Computed values

pristine Ru(0001), surface Ru atom (bonded to 9 Ru, and to S of the adsorbate; 0.1 Å above the adsorbate-free surface's top heavy atom; one of 2 alike) beside reacted SF4 (split into F3S (on Ru) and F (on Ru)), coverage 0.99 per nm² by r2SCAN on r2SCAN+rVV10 geometries (remark: other products may be lower) → Bader charge of Ru (ground state) 0.04 e, Bader charge of Ru (with the core hole, counting its charge) -0.26 e
RuAl(110) (clean surface), surface Ru atom (bonded to H, 6 Al and 4 Ru, and to C of the adsorbate; 0.1 Å above the adsorbate-free surface's top heavy atom) beside reacted SiMe3Cl (split into C2H6Si (on Ru), CH3 (on Ru) and Cl (on Al and Ru)), coverage 1.00 per nm² by r2SCAN on r2SCAN+rVV10 geometries (remark: other products may be lower) → Bader charge of Ru (ground state) -1.65 e, Bader charge of Ru (with the core hole, counting its charge) -1.51 e